First-principles data

| Compound | Space group | System | Theory | Remark | Result |
|---|---|---|---|---|---|
| ZrNi4P2 | P42/mnm, no. 136 | Nb replacing Zr, 1 in 4 | rev-vdW-DF2 | doubtful: it includes the strain energy of another functional's geometry | substitutional energy 1.39 eV |
| MgCd2ZnO4 | C2/m | - | HISS | - | theoretical minimum direct band gap 3.309 eV |
| Rh5SiGe2 | Pmc21, no. 26 | - | r2SCAN | - | average volume per atom 13.9 Å³ per atom |
| RbHgF2Br | P21/m | (010) surface, 7.3 Å film | r2SCAN | - | average distance from each atom to its closest neighbor 2.337 Å; film thickness (nucleus to nucleus) 5.078 Å; shortest interatomic distance 2.123 Å |
| Mo2RuTe4 | P1 | - | r2SCAN | - | theoretical widest band gap in the vicinity of the Fermi level 0.323 eV; theoretical energy gap between occupied and unoccupied states 0.323 eV |
| LaZnSi | P63/mmc, no. 194 | In replacing Zn, 1 in 12 | PBEsol | - | substitutional energy 0.22 eV |
| KH3Cu2P2O8F2 | C2/m | neutral F interstitial, 36-atom cell | r²SCAN+D3(BJ)-ATM | - | net spin magnetic moment per cell 5 μ_B; maximum local spin moment 0.916 μ_B |
| (100) YNi2Al2 surface | I4/mmm, no. 139 | 6.0 Å film | HSE06 | - | E_vac − E_F 3.85 eV |